Compound  Space group  Functional  Remark  Result
monoclinic Sc$_{2}$AlInN$_{4}$  #8  GGA-PBE  doubtful: it includes the strain energy of another functional's geometry  enthalpy of mixing ΔH$_{mix}$ from the C2/m end members ScInN$_{2}$ and ScAlN$_{2}$ 31.70 meV atom⁻¹
monoclinic Sc$_{3}$AlIn$_{2}$N$_{6}$  #12  GGA-PBEsol  -  enthalpy of mixing ΔH$_{mix}$ from the C2/m end members ScInN$_{2}$ and ScAlN$_{2}$ 11.28 meV atom⁻¹; harmonic mean of the directional hole effective masses 0.682 m_e
monoclinic Sc$_{3}$Al$_{2}$InN$_{6}$  #12  LDA  -  enthalpy of mixing ΔH$_{mix}$ from the C2/m end members ScInN$_{2}$ and ScAlN$_{2}$ 43.06 meV atom⁻¹